First-principles data

Compound; Symmetry; System; Method; Remark; Result
the first transition state in the aqueous cleavage of the Ge-O bond of GeH2(GeH3)-OH (a cluster model of germanium) by H3PO4; -; "3 further explicit waters, etchant at 1 mol/L, associative path; at this point: Ge-O forms and H transfer"; B3LYP-D4/C-PCM; -; "Ge-O bond distance (bond to the leaving group) 1.955 Å; imaginary frequency (absolute value) 274 cm^-1; Ge···O distance for the bond being formed 2.458 Å; angle of the bond being formed to the leaving-group bond 172 °"
Ge4Se3S; P-1, triclinic; substitutional Zr impurity at the Ge site, an ordered alloy, on the 2i site with 1 S + 2 Se neighbours at a mean 2.53 Å; DD-RSH-CAM; "a lower state may be missing; less sure for a partly filled d or f shell"; "double donor level (+2/+1) above E_v 0.53 eV; double donor level (+2/+1) below E_c 0.89 eV; donor level (+1/0) above E_v 1.16 eV; donor level (+1/0) below E_c 0.25 eV"
cubic GaAs; -; substitutional B impurity at the Ga site next to an As monovacancy, in its lowest form at each charge; hybrid DFT (HSE06); -; transition level (+3/+1) above E_v 0.17 eV
a-InGaZnO (In:Ga:Zn = 1:1:2); -; "O atom (bonded to 2 In and 2 Zn; 3.05 Å from the defect) at an O vacancy (charge 0; the missing O was bonded to 1 Ga and 3 Zn; nearest metals Ga at 1.4 Å, Zn at 1.7 Å, Zn at 2.0 Å, Zn at 2.2 Å and In at 2.9 Å)"; DFT (r2SCAN); "not checked against measurements; a learned potential made the glass; with the core hole its sign may differ"; "initial-state oxygen 1s core-electron binding energy minus its mean value in the film without defects 0.24 eV; O 1s binding energy shift in the initial-state approximation, relative to the same atom without the defect 0.11 eV"
HfZrO4; P-1, triclinic; interstitial C atom, an ordered alloy; r2SCAN with HSE06 band edges; "a lower state may be missing; an unsure finite-size correction; the host's gap may be too narrow"; "transition level (+4/+2) above E_v 2.13 eV; transition level (+4/+2) below E_c 3.25 eV"
B4 ZnO; -; substitutional C impurity at the O site, charge -1, Cs symmetry, local vibrational mode: the 2nd highest of 3, mainly a stretch of Zn-C; RPBE at r2SCAN's lattice; "its lab check passed, but had no case like this; may lie within the host's longitudinal optical band"; harmonic vibrational frequency 621 cm^-1
AlN(10-10) fully covered with Al–NH2 and N–H groups (one adsorbate per top-layer Al or N); -; band of the symmetric N-H stretch of weakly hydrogen-bonded NH2 bonded to Al and Hf (one mode per cell) at the reacting site after the step N-H* + Hf(NEtMe)4 → N-Hf(NEtMe)3* + HNEtMe, 0.9 nm² cell; r2SCAN+rVV10; "noisy force constants; the product may have lower forms"; "harmonic frequency 3359 cm^-1; harmonic frequency with H replaced by D 2429 cm^-1"
the reaction SiF* → F* + Si* on Ni/Si-terminated NiSi(111); -; -; r2SCAN+rVV10//rev-vdW-DF2; not checked against measurements; reaction energy relative to isolated adsorbed species, without coadsorbate interactions -0.47 eV
H-terminated GaN(000-1); -; reaction GaCl(g) → GaCl* (adsorption of a growth species), H on three top atoms in four, 1.05 nm² cell; ωB97M-V//r2SCAN+rVV10; not checked against measurements; energy change on adsorption ΔE -1.50 eV
the Σ83 (735)[11-2] symmetric tilt grain boundary in CsCl-type IrAl; -; -; DFT (r2SCAN); -; radius of the largest sphere that contains no nucleus 2.16 Å
amorphous Si3N4 with 4.3 NH2 and 4.3 NH per nm², carrying the product of N-H* + Ru(EtCp)2 → N-Ru(EtCp)* + EtCpH; -; reaction Ru(EtCp)* + H2 → RuH* + EtCpH, 1.16 nm² cell, gas at 10 Pa; transition-state theory on optB88-vdW//r2SCAN+rVV10; "not checked against measurements; a structure isn't fully relaxed; its edge-sharing tetrahedra may be unusually reactive; one patch of a glass that a learned potential made; the precursor's own reaction is doubtful; the product can fall back, so it assumes a further step that takes 1 s; the slab has a lower form; with estimated vibrations"; "log10 of the net rate per site in s⁻¹ at 150 °C, for this reaction in the absence of competing ones -19.5; log10 of the net rate per site in s⁻¹ at 250 °C, for this reaction in the absence of competing ones -18.0; log10 of the net rate per site in s⁻¹ at 350 °C, for this reaction in the absence of competing ones -16.9; log10 of the net rate per site in s⁻¹ at 450 °C, for this reaction in the absence of competing ones -14.5"
tetragonal P42/nmc phase of HfO2 in which zirconium replaces 75% of the cations and fills consecutive cation planes normal to the polar phase's a axis one at a time; -; stress-free, Zr24Hf8O64 cell; r2SCAN+rVV10; this method missed its lab check; ΔE relative to the polar Pca2_1 phase 40.7 meV per formula unit
InGaZnO4; P2/m, monoclinic; substitutional W impurity at the In site next to an interstitial H atom, with its cations ordered, on the In site with 6 O neighbours at a mean 2.19 Å, net spin 1 μB at charge +3 and 2 μB at charge +2; hybrid DFT (HSE06); "the pair isn't bound at some charges; such values missed their lab check"; "structural relaxation energy of the q = +3 state from the atomic positions of the q = +2 state 0.91 eV; Huang–Rhys factor S for relaxation in charge state +3 from the geometry of charge state +2 20; effective harmonic phonon energy of the q = +3 potential energy curve in the +3/+2 configuration coordinate diagram 40 meV; effective harmonic phonon energy of the q = +2 potential energy curve in the +3/+2 configuration coordinate diagram 38 meV; PL FWHM (0 K, hole capture, initial charge +2) 0.48 eV"
a-Al2O3 with a surface OH coverage of 7.2 per nm²; -; "reaction O-H* + MoO2Cl2 → O-MoO2Cl* + HCl at a full inhibitor layer of butyl(dimethylamino)dimethylsilane (bound by SiMe2(nBu)(NMe2) + H* → SiC6H15* + C2H7N; 2.7 per nm²), 1.11 nm² cell, gas at 10 Pa"; transition-state theory on HSE06-D3(BJ)//r2SCAN+rVV10; "not checked against measurements; one patch of a glass that a learned potential made; the slab has a lower form; with estimated vibrations"; "log10 of the net rate per site in s⁻¹ at 250 °C, for this reaction in the absence of competing ones -13.4; log10 of the net rate per site in s⁻¹ at 400 °C, for this reaction in the absence of competing ones -10.6; log10 of the net rate per site in s⁻¹ at 550 °C, for this reaction in the absence of competing ones -8.9"
the gas-phase reaction Ru(CO)5 → Ru(CO)4 + CO; -; -; PBE0-D3(BJ); the same calculation in ωB97M-V missed its lab check; "enthalpy change for the reaction at 298 K 140.5 kJ/mol; reaction entropy at 298 K and 1 bar 164 J/(mol K)"
decomposition of surface-bound BHCl to surface-bound BH and chlorine adatom on W(110); -; -; harmonic transition-state theory on RPBE//rev-vdW-DF2; -; "log10 of the forward rate coefficient in s⁻¹ at 200 °C 6.4; log10 of the forward rate coefficient in s⁻¹ at 300 °C 7.4; log10 of the forward rate coefficient in s⁻¹ at 400 °C 8.2; log10 of the reverse rate coefficient in s⁻¹ per surface site at 300 °C, for unit coverages of the reacting species 2.1"
single Cu adatom at a close-packed step on Cu(100) with 50% Ag in the edge row, at every other site; -; -; RPBE; "the same calculation in r2SCAN+rVV10 missed its lab check on metal adatoms; the adatom is metastable, as it's lower once it enters or rearranges the surface; the added element's arrangement is assumed"; adsorption energy at the base of the step, with respect to an isolated atom (negative means binding) -2.853 eV
a-InGaZnO (In:Ga:Zn = 3:1:1); -; "In atom (neighbours O at 2.07, 2.07, 2.12, 2.16 and 2.23 Å; nearest metal In at 3.07 Å; 2.5 Å from the defect) at an O vacancy (charge +2; the missing O was bonded to 2 In, 1 Ga and 1 Zn; nearest metals Zn at 2.1 Å, In at 2.5 Å, In at 2.5 Å, Ga at 2.7 Å and In at 3.5 Å)"; HSE06 on r2SCAN geometries; "such values missed their lab check, which had only other elements; a learned potential made the glass; includes a lasting rearrangement of the glass"; "¹¹⁵In NQCC (C_Q) 259 MHz; asymmetry parameter η of the electric field gradient tensor 0.18"
self-trapped holes (a peroxide at charge +2) in amorphous In-Zn oxide (In:Zn = 1:3); -; on atoms within a few Å of an O site at the top of the valence band, originally bonded to Zn at 1.96 Å, Zn at 2.03 Å, In at 2.17 Å, In at 2.18 Å; HISS; "a learned potential made the glass; not checked against measurements, and a related check on crystals missed; one site in one model"; "transition level (+2/0) below E_c 1.74 eV; transition level (+2/0) above E_v 1.22 eV"
decomposition of surface-bound SiCl(CH3)3 to surface-bound Si(CH3)3 and chlorine adatom on Ir(111); -; -; r2SCAN+rVV10//rev-vdW-DF2; not checked against measurements; reaction energy relative to isolated adsorbed species, without coadsorbate interactions -0.87 eV
indium zinc oxide (amorphous, 1 In per 2 Zn); -; "O atom (neighbours Zn at 1.97 Å (which has 4 O), Zn at 2.14 Å (4 O), In at 2.25 Å (6 O), In at 2.34 Å (5 O), In at 2.62 Å (6 O); 2.53 Å from the defect) at interstitial H (charge 0; as H on metal; nearest metals Zn at 1.8 Å, Zn at 2.0 Å, In at 2.2 Å, Zn at 3.1 Å and Zn at 3.1 Å)"; LAK on r2SCAN geometries; "a learned potential made the glass; the structure isn't a minimum in HSE06; this form is never the stable one in HSE06"; "integrated s spin density within the atom's PAW sphere 0.002 electrons; atomic p spin population (PAW sphere) 0.079 electrons"
pristine ruthenium (0001) substrate; -; "O atom (in CH3O2S; bonded to S, and to Ru of the surface; one of 2 alike) of reacted MeSO3H (split into CH3O2S (on Ru) and OH (on Ru)), coverage 0.99 per nm²"; RPBE ΔSCF on r2SCAN+rVV10 geometries; "not checked against measurements; other products may be lower"; core-level O 1s binding-energy shift (relative to O bonded to S in gaseous MeSO3H, after adding the adsorbate-free surface's work function) -2.59 eV
net deposition reaction NbF5 (g) + 13⁄2 Si2H6 (g) -> NbSi2 (s) + 5⁄4 SiF4 (g) + 39⁄4 SiH4 (g); -; -; RPBE//rev-vdW-DF2; this method missed its lab check, putting depositions too far uphill; "electronic energy change of the reaction, ΔE -3.52 eV; Δ_rG at 200 °C, p_i = 1 bar for every gas -4.89 eV; Δ_rG at 300 °C, p_i = 1 bar for every gas -5.15 eV; Δ_rG at 400 °C, p_i = 1 bar for every gas -5.38 eV"
4H-SiC; -; substitutional Mg impurity at the Si site next to a Si monovacancy, 4H polytype, charge +1, spin 3/2, on the quasi-cubic site of Si and the quasi-cubic site of Si, about C1 symmetry, nucleus: Si with 4 C at 1.84 to 1.89 Å, 1.84 Å from the atom with the most spin; PBEsol on HSE06 geometries; "a state with opposed spins is lower; the ground state is unsure"; spin density integrated over the atom's Voronoi cell 0.013 electrons